First-principles data

When loss of neutral Me-amd from Pt(OH)(Me-amd) by dissociative electron attachment in the gas phase, forming Pt(OH)⁻ (Me-amd: N,N'-dimethylacetamidinato) is calculated with r2SCAN-D4//ωB97X-D3(BJ) (remark: not checked against measurements), the E_th (thermochemical, 0 K) is 2.07 eV. When Be on B's site next to a vacancy of N in BN [F-43m] (charge 0, atom: N with 3 B at 1.52 to 1.54 Å and 1 Be at 1.63 Å, 1.6 Å from the defect) is calculated with PBEsol ΔSCF on r2SCAN geometries (remark: such values missed their lab check), the N 1s core-level shift relative to the perfect crystal is -0.94 eV. When the third transition state in the aqueous cleavage of the Si-C bond of SiF3-CH2Cl (a cluster model of a low-k film, as made or after a plasma) by water (3 further explicit waters, in pure water, associative path; at this point: Si-C breaks and H transfer) is calculated with ωB97M-V/SMD//B3LYP-D4, the Wiberg bond index of the Si–C bond to the leaving group is 0.30, the IAO atomic charge at the Si centre is 2.00 e and the IAO partial charge of the leaving carbon atom is -0.71 e. We ran r2SCAN ΔSCF on an O atom (neighbours Ga at 1.83 Å (which has 4 O), Ga at 1.87 Å (5 O), Ga at 1.93 Å (5 O); 2.48 Å from the defect) at an O vacancy holding two H (charge 0; as two H on metals; the missing O was bonded to 3 Ga; nearest metals Ga at 1.9 Å, Ga at 2.1 Å, Ga at 2.6 Å, Ga at 3.0 Å and Ga at 3.4 Å) in amorphous Ga-Zn-O with Ga:Zn = 5:1 (remark: not checked against measurements; a learned potential made the glass) and found that its oxygen 1s core-level binding energy minus its mean value in the film without defects is -0.02 eV. When the reaction Ni* + 2 Cl* + 2 H2(g) → NiH2(g) + 2 HCl(g) at the added Ni atom (originally bonded to 4 Cl) on NiCl2(10-14) with one added NiCl2 unit (1.44 nm² cell) is calculated with rev-vdW-DF2//r2SCAN+rVV10 (remark: r2SCAN+rVV10 missed its lab check on which materials etch; another spin state is close in energy), the overall energy of reaction per atom etched is 4.09 eV. When a (001)-oriented ferroelectric PbZr0.5Ti0.5O3 film (P4mm) sandwiched between short-circuited TiC(001) electrodes (16 cation planes thick, ending in (Zr,Ti)O2 below and PbO above, ordered alloy, rock-salt TiC strained to fit the film, abrupt single-domain model, polarized away from the top interface) is calculated with PBEsol with a finer k-mesh on r2SCAN+rVV10 geometries (remark: the same calculation in HSE06 missed its lab check; the electrode is strained by up to 7.7%; carriers spilled into the film in r2SCAN+rVV10, so barriers and fields reflect a pinned band edge, not the interface), the electron Schottky barrier height with polarization pointing away from the interface is 1.34 eV, the conduction-band offset from the electrode Fermi level (P toward the interface) is -0.14 eV, the φ_Bp at the interface where P points from the electrode into the film is 1.08 eV and the hole barrier height for polarization directed toward the interface is 2.56 eV. We ran B3LYP-D4/C-PCM on the second intermediate in the aqueous cleavage of the Si-O bond of Si(OH)3-OSi(CH3)3 (a cluster model of a silylated oxide or low-k film) by HF (3 further explicit waters, etchant at 1 mol/L, associative path; at this point: adduct) and found that its d(Si–O) for the bond to the leaving group is 1.859 Å, its Si–F bond distance (new bond) is 1.717 Å and its angle of the new bond relative to the bond to the leaving group is 180 deg. When Cu_In in zinc-blende InP (total magnetic moment 1 μB for q = -1 and 0 μB for q = -2) is calculated with r²SCAN (remark: such energies were too low in their lab check), the vertical photoluminescence energy for electron capture at charge -1 is 0.39 eV, the E_opt (vertical), electron photoionization to the conduction band from charge -2 is 0.57 eV, the vertical transition energy for radiative hole capture, initial charge state -2 is 0.46 eV and the vertical photoionisation energy for hole release from charge state -1 is 0.64 eV. We ran binary-encounter-Bethe (BEB) theory on Hartree-Fock orbitals with an ωB97M-V threshold on gaseous SnCl4(PH3) (name: tetrachloro(phosphine)tin) (remark: this method missed its lab check) and found that its peak total electron-impact ionisation cross-section is 19.6 Å². When the band of the Si-O stretch of OH bonded to Si (mixed with the motion of the slab's own bonds; bend of OH bonded to Si; the lower in wavenumber of 2 such; 2 modes per cell) at the reacting site after the step O-Hf(C5H5)2Cl* + H2O → O-Hf(C5H5)2(OH)* + HCl (earlier: HfCp2Cl2 binds at O-H and loses Cl as HCl) on α-cristobalite SiO2(101) with 4.9 single silanols per nm² (1.6 nm² cell) is calculated with PBEsol (remark: not checked against measurements; another conformer than in r2SCAN+rVV10; the product may have lower forms), the infrared intensity I_⊥ (per cell, field perpendicular to the surface plane) is 65 km/mol. When a free-standing (111) film of 6 cation layers cut from monoclinic (P21/c) ZrO2 (bare, doped with 1 Ge for Zr per 49 Å² cell, dopants in the outermost cation layer) is calculated with LDA on r2SCAN+rVV10 geometries (remark: the same calculation in r2SCAN+rVV10 missed its lab check; includes a lasting rearrangement of the host), the segregation energy of Ge from the film's middle, negative if favorable is -0.802 eV per Ge. When cleavage through a sheet of Nb on Ti sites in the (100) plane of TiN [Fm-3m] (2.79 Nb per nm² or 1 per 4 primitive cells of the plane, neutral cell, cut between atomic planes 2.12 Å apart, with Ti and N outermost on both sides) is calculated with RPBE on rescaled r2SCAN geometries (remark: not checked against measurements), the change in relaxed work of separation per Nb atom (bulk-to-surface segregation energy, negative if embrittling) is -0.20 eV, the relative change in relaxed cleavage energy compared with the pristine crystal is -4.2 % and the relaxed cleavage energy (sum over both faces) is 1.959 J m⁻². We ran HSE06 on r2SCAN geometries on ZnO [P63mc] (wurtzite phase, strained uniaxially along the (0001) normal, zero transverse strain) (remark: on a coarse k-mesh that may miss the band edges) and found that its band gap at the r2SCAN maximum stress is 1.92 eV. We ran r²SCAN on an In atom (bonded to 6 O; 3.66 Å from the defect) at interstitial H (charge +1; as a hydroxyl; nearest metals Zn at 2.3 Å, Zn at 2.4 Å, Zn at 2.5 Å, Ga at 2.6 Å and In at 2.9 Å) in amorphous InGaZnO4 cooled from the melt at 3 K/ps (remark: not checked against measurements; a learned potential made the glass; includes a lasting rearrangement of the glass; without the cell's charged background, about 0.2 eV higher per unit of positive charge; with the core hole its sign may differ) and found that its In 1s BE shift (initial state only) vs. mean In BE of the defect-free film is -0.28 eV and its initial-state In 1s core-level binding energy shift relative to the same atom in the defect-free structure is -0.04 eV. We ran r2SCAN ΔSCF on HSE06 geometries on a Si atom (bonded to 1 O at 1.71 Å, 3 N at 1.75 to 1.81 Å and 1 Se at 2.44 Å; bonded to the added Se; 2.0 Å into the amorphous Si3N4 from the interface) at an N dangling bond (backed by two Si) with Se in place of the N (charge -2; 3.7 Å into the amorphous Si3N4 from the interface) in a stack of SiO2 on the Si3N4 substrate (remark: atoms' shifts narrowly missed their lab check; one small model of the interface; atoms move off their sites; the frozen core made Si's shifts 12% too large in test molecules) and found that its Si 2p chemical shift relative to the same atom in the absence of the defect is -1.88 eV. When a free-standing 2.2 nm thick (111) film of Ni [Fm-3m] (11 atomic layers) is calculated with r2SCAN on rescaled PBEsol geometries, the electronic density of states at the Fermi energy, N(E_F) is 1.12 states/(eV atom).